{"formula": "monoclinic Cs2Cu2PaSe4", "sg": "C2/m", "xc": "r2SCAN+rVV10", "highest spin moment in any atom-centred sphere [μ_B]": 0.98}
{"formula": "NaSCN·2H2O", "sg": "C2/c", "xc": "r2SCAN+rVV10", "K/G": 2.67, "vl [km/s]": 4.29, "transverse sound velocity [km/s]": 2.14, "Debye-averaged speed of sound [km/s]": 2.40, "Debye characteristic temperature [K]": 313, "κL,min [W m-1 K-1]": 0.91}
{"formula": "triclinic C15H10ClNO2", "sg": "P-1", "xc": "r2SCAN+rVV10", "bulk elastic modulus [GPa]": 14}
{"formula": "triclinic Cu5O4(AsO4)2", "sg": "P-1", "xc": "HSE06 hybrid DFT", "calculated band-gap energy [eV]": 1.75}
{"formula": "rhombohedral Y2FeAl3", "sg": "R-3m", "xc": "r2SCAN meta-GGA", "net spin moment [Bohr magnetons per atom]": 0.44}
{"formula": "Ba2AgSi3", "sg": "Fddd", "xc": "r2SCAN meta-GGA", "dE_g/dP [meV/GPa]": 9.0, "calculated V(dE_g/dV) [eV]": -0.49, "calculated hydrostatic deformation potential of the lowest direct gap (dE/d ln V) [eV]": -0.84, "bulk modulus (K) [GPa]": 54.3}
{"formula": "tetragonal ScPd5Ga2", "sg": "I4/mmm", "xc": "r2SCAN meta-GGA", "ρ × λ (worst axis) [×10⁻¹⁶ Ω m²]": 35.5}
{"formula": "orthorhombic ZrAuSb2", "sg": "Amm2", "xc": "r2SCAN meta-GGA", "ΔHf [eV/atom]": -0.45}
{"formula": "rhombohedral YMg3Zn8", "sg": "R3m", "xc": "r2SCAN meta-GGA", "average QTAIM charge of Y [e]": 1.47, "average QTAIM charge of Mg [e]": 1.53, "average QTAIM charge of Zn [e]": -0.76}
{"formula": "monoclinic Na2Co(CO3)(SO4)", "sg": "P21", "xc": "r2SCAN+U", "electron DOS mass mde [m₀]": 23, "effective DOS Nc (T = 300 K) [cm⁻³]": 2.7e+21, "E(next same-spin CB) − E(lowest CB) [eV]": 0.00, "valence-band hole effective mass [m₀]": 27, "hole DOS mass mdh [m₀]": 16, "effective density of states in the valence band at 300 K [cm⁻³]": 1.6e+21}
{"formula": "Y2Ru2Al", "sg": "Cmce", "case": "99Ru Mössbauer spectrum", "xc": "r2SCAN meta-GGA", "Ru Mössbauer isomer shift with respect to ruthenium metal [mm/s]": -0.05, "Ru quadrupole interaction eQV_zz [mm/s]": -1.30, "electric field gradient Vzz at Ru [×10²¹ V/m²]": -16.8, "(Vxx − Vyy)/Vzz at the Ru site": 0.17}
{"formula": "Sc3Mo3Ru10B4", "sg": "Amm2", "xc": "r2SCAN meta-GGA", "average Bader volume per Sc atom [Å³]": 9.8, "average Bader volume per Mo atom [Å³]": 13.4, "average Bader volume per Ru atom [Å³]": 16.3, "average Bader volume per B atom [Å³]": 7.7}